Calculated properties

formula; space group; case; functional; remark; result; experimental value
RbBaSb; F4̄3m; -; r²SCAN; -; "density 3.856 g/cm³; average nearest-neighbor distance ⟨dNN⟩ 3.639 Å; a-axis length 8.404 Å; ⟨d⟩ from the Sb site to its 8 NNs 3.639 Å"; -
SnPbSi2O8; Cmm2; -; PBEsol; -; "reciprocal of the direction-averaged inverse hole effective mass 1.613 m0; polycrystalline shear modulus in the Voigt-Reuss-Hill approximation 107.3 GPa; aggregate Young's modulus Y (VRH) 274.7 GPa; ν_VRH 0.280; polycrystalline longitudinal sound velocity 7.148 km/s"; -
Ba₄Li₃AgP₄; Imm2; -; PBEsol; doubtful; εs 28.0; -
beta-W; -; -; mBEEF; -; N(E) within ~0.2 eV of EF 0.294 states/eV per atom; -
Hf2Mo; Cmcm; on the lattice of Ta2Mo; MACE-MPA-0 (machine-learned potential); -; minimum optical phonon frequency ω_min at the Γ point (imaginary modes negative) 75.42 1/cm; -
KAu2PSe4; I222; at 1.5 GPa; r²SCAN; without LO-TO splitting; highest optical phonon frequency at Γ 421 1/cm; -
B11 TiAg; -; +1.6% uniaxial strain along [110]; BEEF-vdW; -; minimum optical phonon frequency ω_min at the Γ point (imaginary modes negative) 83.37 1/cm; -
orthorhombic BeSiN₂; -; +0.8% biaxial strain in the (001) plane; PBEsol; without LO-TO splitting; highest optical phonon frequency at Γ 916 1/cm; -
ZnMg₃S₃Se; R3m; +1% biaxial strain in the (11-20) plane; r²SCAN; -; "a-axis length 4.021 Å; unit-cell parameter c 39.77 Å; density 2.830 g/cm³; average nearest-neighbor distance ⟨dNN⟩ 2.431 Å; distance from selenium to the closest atom in its first coordination shell 2.522 Å; longest Se bond length in the first coordination shell 2.585 Å"; -
hafnon (HfSiO₄); -; -; LDA; -; calculated band-gap energy 5.42 eV; HfSiO4 (amorphous): band gap 6.0 eV
SiC; P4₂/mnm; -1% uniaxial strain along [100]; Tersoff (force field); -; "ΔE vs. the undeformed cell 1.133 meV atom⁻¹; σ_uniaxial (tensile > 0) -3.430 GPa"; -
KBi2NbO6; C2/m; -; PBEsol; -; calculated band-gap energy 2.86 eV; -
Ti₄Ag₃Hg; I4/mmm; -; BEEF-vdW; -; mean atomic volume 17.9 Å³ per atom; -
Bi2O2Se; I4/mmm; at 10 GPa; PET-OMAD-S (machine-learned potential); without LO-TO splitting; highest optical phonon frequency at Γ 464 1/cm; -
In₅AlAs₃Bi₃; P3m1; -; PBEsol; -; bulk modulus B 45 GPa; -
In₃YSb₂Se₆; Cm; -; r²SCAN; without LO-TO splitting; highest optical phonon frequency at Γ 195 1/cm; -
Hg₄S₃Te; Pmn2₁; -; TM; doubtful: it includes the strain energy of another functional's geometry; E_f -0.09 eV/atom; -
SnZn₄S₅; Imm2; on the lattice of SnZn4Se5; HSE06; doubtful: the cells may differ in a second way, such as a distortion that only some of them made, so their differences needn't come from the stated change; calculated minimum direct band gap 2.629 eV; -
LaNbS₄; I4₁/a; -; r²SCAN; -; "minimum optical phonon frequency ω_min at the Γ point (imaginary modes negative) 60.46 1/cm; orientationally averaged electronic relative permittivity εr,∞ 7.608; isotropically averaged refractive index n(λ → ∞) 2.758"; -
Cd₂MgSTe₂; Cm; -; PET-OMAD-S (machine-learned potential); -; E_f -0.62 eV/atom; -
Li2BaSiO4; I-42m; -; r²SCAN; without LO-TO splitting; highest optical phonon frequency at Γ 864 1/cm; -
Mn₂P; I4/mcm; -; PBEsol; -; minimum optical phonon frequency ω_min at the Γ point (imaginary modes negative) 194.4 1/cm; -
BaRaPdO₃; C2/c; -; r²SCAN; -; E_f -2.11 eV/atom; -
β-TeO₃; -; at 2 GPa; PET-OMat-S+D3(BJ) (machine-learned potential); -; "directionally averaged lattice thermal conductivity κL at 300 K 52.97 W/(m·K); phonon thermal conductivity κph in the plane normal to c at 300 K 45.58 W/(m·K); c-axis lattice thermal conductivity at 300 K 67.77 W/(m·K); directionally averaged lattice thermal conductivity at 300 K without isotope scattering 54.90 W/(m·K)"; -
Zn₂PAt; I4̄2d; -; PBEsol; -; electron effective mass m* 0.09 m0; -
Cs₄Br₃I; Cmmm; -; PBEsol; -; calculated band-gap energy 4.01 eV; -
In₃GaN₄; P4̄m2; -; HSE06; -; calculated minimum direct band gap 0.709 eV; -
LaAgTe₂; P2₁2₁2₁; -; HSE06; -; calculated band-gap energy 1.67 eV; -
HgB₂C₈N₈; P3̄m1; +1.5% biaxial strain in the (0001) plane; HSE06+D3; -; "calculated minimum direct band gap 6.559 eV; ΔE vs. the undeformed cell 0.618 meV atom⁻¹; average in-plane stress (tensile positive) 0.632 GPa"; -
CoMoCu; P4/nmm; -; r²SCAN; -; E_f 0.27 eV/atom; -
RuO₄; I4̄2m; at 3 GPa; vdW-DF-C09; -; calculated minimum direct band gap 1.969 eV; -
Sr₂InRh₃O₈; R3m; -; r²SCAN; -; E_f -1.67 eV/atom; -